Within BLYP, triclinic MoNb2Ti4 (P-1, triclinic) is found to have a computed bandgap energy of 0.0 eV.